Computed values

[one-shot HSE06 on r2SCAN+rVV10 orbitals and geometries] substrate-free ZrO2 film 6 cation layers thick, cut parallel to the (-111) plane of the monoclinic P21/c crystal, adsorbate-free, 2 Al substituted for Zr and 1 O removed per 44 Å² cell, Al at the film center (remark: not checked against measurements; the doped film is only metastable): ΔE_sol vs. corundum and monoclinic ZrO2 = 1.435 eV per Al
[one-shot HSE06 on r2SCAN+rVV10 orbitals and geometries] polar o-phase (Pca21) HfO2 (001) film with 6 layers of metal ions and vacuum on both sides, polar axis c, 1×2 cell, with 2 × (OH⁻ added on the positive face and H⁺ added on the negative face), doped with 1 Al for Hf and 1 F for O per 52 Å² cell, dopants in the outermost cation layer at the polarization's negative face (remark: not checked against measurements): solution energy (taking up corundum and HF and giving off monoclinic HfO2 and H2O) = -1.551 eV per Al